GeO6Se2 (P21/c) by r2SCAN => single-crystal elastic constant C46 8.1 GPa
GeB2S4 (Cccm) by r2SCAN => average electron effective mass 0.89 m0
O2Ti (C2/m) by r2SCAN => E_form -3.28 eV atom⁻¹ [expt.: O2Ti (rutile, P42/mnm): formation enthalpy -944 kJ/mol (298 K)]
Br2Se3Tl8 (C2/m) by r²SCAN+rVV10 => volume per atom 33.5 Å3/atom
ordered Ba0.5Ca2.5Mg (Immm) by r2SCAN => magnetic moment 0.00 μB per atom
Rb2AuGaH6 (Cm) by r2SCAN => hole mass 10° off the ab-plane normal 1.0 m0, mh* (10° from a) 2.5 m0, effective mass of holes in the b direction 3.5 m0
CoFe2 (P21/m) by r2SCAN => magnetic moment 2.42 μB per atom
CrNb2Se4 (C2/m) by r2SCAN => reflectance at 450 nm 37 %, reflectance at 550 nm 37 %, reflectance at 633 nm 41 %, reflectance at 650 nm 40 %
AgLaZn (C2/m) by r2SCAN => single-crystal elastic constant C44 16.0 GPa, single-crystal elastic constant C55 11.8 GPa, single-crystal elastic constant C66 17.1 GPa, single-crystal elastic constant C15 2.2 GPa, single-crystal elastic constant C25 4.4 GPa, single-crystal elastic constant C35 5.0 GPa
AlNiPt2 (Fm-3m) by r2SCAN => imaginary dielectric function ε2 (interband only) at 3 eV 16, imaginary dielectric function ε2 (interband only) at 5 eV 6.0
GdRuSi (P4/nmm) by r2SCAN => real dielectric function ε1(633 nm) 4.8, dielectric loss factor ε″ at 633 nm wavelength 15
AgCoSc2 (P4/mmm) by r2SCAN => CIE 1976 lightness 72, CIELAB red-green coordinate a* 3, b* 1, metric chroma C*ab 3
Ag4ScY3 (P4/mmm) by r2SCAN => avg. Bader charge (Y) 1.59 e, avg. Bader charge (Sc) 1.53 e, avg. Bader charge (Ag) -1.57 e
AlIr2Sc (P4/mmm) by r2SCAN => average volume of scandium atoms by Bader partitioning 8.7 Å^3, average volume of iridium atoms by Bader partitioning 22.9 Å^3, average volume of aluminum atoms by Bader partitioning 5.2 Å^3
CrFe3W2 (R-3m) by r2SCAN => volume per atom 12.6 Å3/atom
YPd4Sn12 (Im-3) by r2SCAN => plasma frequency 3.27 eV, √⟨v_F²⟩ 5.13 ×10⁵ m/s, ρ0λ product 25.2 ×10⁻¹⁶ Ω m²
Ba4BrPt2 (R-3m) by r²SCAN+rVV10 => imaginary dielectric function ε2 (interband only) at 0.5 eV 14, imaginary dielectric function ε2 (interband only) at 0.75 eV 16, imaginary dielectric function ε2 (interband only) at 1 eV 15, imaginary dielectric function ε2 (interband only) at 1.25 eV 18, imaginary dielectric function ε2 (interband only) at 1.5 eV 11, imaginary dielectric function ε2 (interband only) at 2 eV 3.2
F5KZr (P-1) by r²SCAN shifted to the HSE06 gap => refractive index n for 589 nm light polarised at 45° to the c axis 1.52, refractive index for 589 nm light polarised at an angle of 57° to the a-axis 1.53, refractive index for 589 nm light polarised at an angle of 33° to the a-axis 1.57
ordered LaMg1.5Zn0.5Ni (Cm) by r2SCAN => avg. Bader charge (La) 1.08 e, avg. Bader charge (Mg) 1.13 e, avg. Bader charge (Ni) -2.22 e, avg. Bader charge (Zn) -0.87 e
Co2MnNb (P4/mmm) by r2SCAN => volume per atom 13.3 Å3/atom
Cs2NaRuF6 (Fm-3m) by r2SCAN => minimum ruthenium–fluorine bond distance d_min 2.02 Å, minimum sodium–fluorine bond distance d_min 2.36 Å, minimum cesium–fluorine bond distance d_min 3.10 Å
Co3Se2Sn2 (R-3m) by r2SCAN => site-resolved magnetic moment (Co) 0.46 Bohr magnetons
Ge2LaRu2 (I4/mmm) by r2SCAN => electric field gradient Vzz at La -18.4 ×10²¹ V/m², lanthanum electric field gradient (EFG) asymmetry parameter 0.00, La NQCC (absolute value) 91.6 MHz, highest pure quadrupole resonance frequency of lanthanum 19.6 MHz, electric field gradient Vzz at Ru 3.92 ×10²¹ V/m², ruthenium electric field gradient (EFG) asymmetry parameter 0.00
Hf2VTe4 (C2/m) by r²SCAN+rVV10 => single-crystal elastic constant C44 52.6 GPa, single-crystal elastic constant C55 40.6 GPa, single-crystal elastic constant C66 40.7 GPa, single-crystal elastic constant C15 -16.8 GPa, single-crystal elastic constant C25 8.7 GPa, single-crystal elastic constant C35 11.2 GPa